| Formula | Case | Method | Remark | Shortest As-Ga bond distance [Å] | Longest As–Ga bond [Å] | Bond length d(As-As) [Å] |
|---|---|---|---|---|---|---|
| bare GaAs(110) | surface As atom (bonded to 3 Ga and As; 0.2 Å below the adsorbate-free surface's top heavy atom) beside reacted SF6 (split into F3S (with no bond to the surface) and 3 × F (on Ga)), coverage 0.74 per nm² | r2SCAN+rVV10 | other products may be lower | 2.41 | 2.54 | 2.61 |